compound, symmetry, case, functional, remark, result
elemental ruthenium, P6_3/mmc, "stretched equally in all directions within (11-20), thickness unconstrained", r²SCAN, -, true stress averaged over the two in-plane directions at ε_biax = 0.8% 5.50 GPa; true stress averaged over the two in-plane directions at ε_biax = 2% 13.2 GPa; true stress averaged over the two in-plane directions at ε_biax = 4% 24.1 GPa; true stress averaged over the two in-plane directions at ε_biax = 6% 32.8 GPa
niobium(III) nitride, Fm-3m, "stretched equally in all directions within (110), thickness unconstrained", PBEsol, "in r2SCAN the structure is unstable, or nearly so, even before it's strained", true stress averaged over the two in-plane directions at ε_biax = 0.8% 4.00 GPa; true stress averaged over the two in-plane directions at ε_biax = 2% 9.99 GPa; true stress averaged over the two in-plane directions at ε_biax = 4% 18.6 GPa; true stress averaged over the two in-plane directions at ε_biax = 6% 24.9 GPa; true stress averaged over the two in-plane directions at ε_biax = 8% 29.0 GPa; true stress averaged over the two in-plane directions at ε_biax = 10% 31.4 GPa
RuSi, Pm-3m, "in biaxial tension in (111), equal strains in the plane, free along its normal", RPBE, past the first instability in r2SCAN, true stress averaged over the two in-plane directions at ε_biax = 18% 32.1 GPa; true stress averaged over the two in-plane directions at ε_biax = 20% 32.4 GPa; true stress averaged over the two in-plane directions at ε_biax = 22% 32.3 GPa; true stress averaged over the two in-plane directions at ε_biax = 24% 31.8 GPa; true stress averaged over the two in-plane directions at ε_biax = 26% 31.2 GPa
titanium(III) nitride, Fm-3m, "stretched equally in all directions within (110), thickness unconstrained", RPBE, past the first instability in r2SCAN, true stress averaged over the two in-plane directions at ε_biax = 8% 32.9 GPa